| formula | space group | system | functional | remark | single-band carrier concentration at 295 K from the absolute value of the mean RH [×10²² cm⁻³] | ratio of Hall mobility to mean free path (in nm) at 295 K [cm² V⁻¹ s⁻¹] |
|---|---|---|---|---|---|---|
| alpha-zirconium monosilicide | - | crystal structure from r²SCAN, cell edges b, c, a in order of increasing length | HSE06 + Boltzmann transport with a constant mean free path | the same calculation in r2SCAN missed its lab check | 0.583 | 3.26 |
| LuNiSn | Pnma | r²SCAN geometry, b < a < c setting | r2SCAN + SOC + Boltzmann transport with a constant mean free path | the same calculation in r2SCAN missed its lab check | 2.73 | 1.32 |
| SrNi5P3 | Cmcm | r2SCAN structure, axes a < c < b | r2SCAN + Boltzmann transport with a constant mean free path | this method missed its lab check; the bands' parts of the mean Hall coefficient nearly cancel, so unequal scattering could change even its sign | 7.51 | 0.395 |
| BaAu5 | P6/mmm | r2SCAN-relaxed structure | r2SCAN + Boltzmann transport with a constant mean free path | this method missed its lab check; so anisotropic that a polycrystal's value can lie far from the mean | 4.23 | 1.10 |
| rock-salt tin arsenide | Fm-3m | r2SCAN-relaxed structure | PBEsol + Boltzmann transport with a constant mean free path | the same calculation in r2SCAN missed its lab check | 2.47 | 2.68 |
| antiperovskite Ni3InN | - | r2SCAN-relaxed structure | LAK + Boltzmann transport with a constant mean free path | the same calculation in r2SCAN missed its lab check | 0.922 | 3.25 |
| HfMoSi | Pnma | r2SCAN structure, axes b < a < c | PBEsol + Boltzmann transport with a constant mean free path | the same calculation in r2SCAN missed its lab check | 2.31 | 1.32 |
| LuPdGa | Pnma | r²SCAN geometry, b < a < c setting | r2SCAN + Boltzmann transport with a constant mean free path | this method missed its lab check; may not be converged; the bands' parts of the mean Hall coefficient nearly cancel, so unequal scattering could change even its sign; so anisotropic that a polycrystal's value can lie far from the mean | 56.1 | 0.0807 |
| LaAg3Al2 | P6/mmm | r2SCAN-relaxed structure | r2SCAN + SOC + Boltzmann transport with a constant mean free path | the same calculation in r2SCAN missed its lab check | 3.04 | 1.41 |
| LiRh2Ge | Fm-3m | r2SCAN-relaxed structure | HSE06 + Boltzmann transport with a constant mean free path | the same calculation in r2SCAN missed its lab check | 2.09 | 2.71 |
| SrAg2Si2 | I4/mmm | r2SCAN-relaxed structure | r2SCAN + Boltzmann transport with a constant mean free path | this method missed its lab check; the bands' parts of the mean Hall coefficient nearly cancel, so unequal scattering could change even its sign | 14.2 | 0.285 |
| Zr2PbC MAX phase | - | r2SCAN-relaxed structure | r2SCAN + SOC + Boltzmann transport with a constant mean free path | the same calculation in r2SCAN missed its lab check; so anisotropic that a polycrystal's value can lie far from the mean | 1.55 | 2.72 |
| hcp cesium | - | r2SCAN-relaxed structure | r2SCAN + Boltzmann transport with a constant mean free path | this method missed its lab check | 0.864 | 2.27 |
| LaNi | Cmcm | r2SCAN-optimized geometry with lattice parameters a < c < b | r2SCAN + Boltzmann transport with a constant mean free path | this method missed its lab check; so anisotropic that a polycrystal's value can lie far from the mean | 6.46 | 0.822 |
| Rh2B | Pnma | r²SCAN geometry, b < a < c setting | r2SCAN + Boltzmann transport with a constant mean free path | this method missed its lab check; the bands' parts of the mean Hall coefficient nearly cancel, so unequal scattering could change even its sign | 16.5 | 0.304 |
| YNiAl2 | Cmcm | r2SCAN-optimized geometry with lattice parameters a < c < b | r2SCAN + Boltzmann transport with a constant mean free path | this method missed its lab check; so anisotropic that a polycrystal's value can lie far from the mean | 2.64 | 1.34 |
| CsCl-type LuHg | - | r2SCAN-relaxed structure | LAK + Boltzmann transport with a constant mean free path | the same calculation in r2SCAN missed its lab check | 6.35 | 0.830 |
| K4Au7Ge2 | R-3m | r2SCAN-relaxed structure | r2SCAN + Boltzmann transport with a constant mean free path | this method missed its lab check | 0.620 | 2.37 |
| SrHgSn | P63mc | r2SCAN-relaxed structure | HSE06 + Boltzmann transport with a constant mean free path | the same calculation in r2SCAN missed its lab check; its Fermi surface is small, so slight doping could change this greatly | 0.0749 | 4.62 |
| Lu3Ni8Al | P63/mmc | r2SCAN-relaxed structure | r2SCAN + Boltzmann transport with a constant mean free path | this method missed its lab check; the bands' parts of the mean Hall coefficient nearly cancel, so unequal scattering could change even its sign | 1.76 | 1.90 |
| body-centered cubic sodium | - | r2SCAN-relaxed structure | PBEsol + Boltzmann transport with a constant mean free path | the same calculation in r2SCAN missed its lab check | 2.66 | 1.65 |
| ScRh3C | Pm-3m | r2SCAN-relaxed structure | PBEsol + Boltzmann transport with a constant mean free path | the same calculation in r2SCAN missed its lab check; its Fermi surface is small, so slight doping could change this greatly | 0.321 | 1.23 |
| Sr3Al2Ge2 | Immm | r2SCAN-optimized geometry with lattice parameters a < b < c | HSE06 + Boltzmann transport with a constant mean free path | the same calculation in r2SCAN missed its lab check; so anisotropic that a polycrystal's value can lie far from the mean | 5.63 | 0.251 |
| nickel(II) telluride | R-3m | r2SCAN-relaxed structure | HSE06 + Boltzmann transport with a constant mean free path | the same calculation in r2SCAN missed its lab check; without dispersion, so weakly bound layers or chains may lie too far apart | 3.37 | 1.61 |
| Pd3Tl2Se2 | R-3m | r2SCAN-relaxed structure | r2SCAN + Boltzmann transport with a constant mean free path | this method missed its lab check; the bands' parts of the mean Hall coefficient nearly cancel, so unequal scattering could change even its sign | 5.93 | 0.466 |
| Mg2Rh | I4/mmm | r2SCAN-relaxed structure | PBEsol + Boltzmann transport with a constant mean free path | the same calculation in r2SCAN missed its lab check | 3.88 | 1.22 |
| 3R-Nb2CS2 | - | r2SCAN-relaxed structure | PBEsol + Boltzmann transport with a constant mean free path | the same calculation in r2SCAN missed its lab check; without dispersion, so weakly bound layers or chains may lie too far apart; the mean Hall coefficient's sign depends on the scattering that is assumed; so anisotropic that a polycrystal's value can lie far from the mean | 3.29 | 0.949 |
| LaZn2Al2 | I4/mmm | r2SCAN-relaxed structure | r2SCAN + Boltzmann transport with a constant mean free path | this method missed its lab check | 1.15 | 3.15 |
| ScPtP | Pnma | r2SCAN structure, axes b < a < c | LAK + Boltzmann transport with a constant mean free path | the same calculation in r2SCAN missed its lab check; its Fermi surface is small, so slight doping could change this greatly | 0.324 | 1.16 |
| hexagonal ZrP | P63/mmc | r2SCAN structure | PBEsol + Boltzmann transport with a constant mean free path | the same calculation in r2SCAN missed its lab check | 0.714 | 3.33 |
| Ta5As4 | I4/m | r2SCAN-relaxed structure | r2SCAN + SOC + Boltzmann transport with a constant mean free path | the same calculation in r2SCAN missed its lab check; so anisotropic that a polycrystal's value can lie far from the mean | 0.795 | 2.12 |
| Ta5GeB2 | I4/mcm | r2SCAN structure | HSE06 + Boltzmann transport with a constant mean free path | the same calculation in r2SCAN missed its lab check | 1.37 | 2.37 |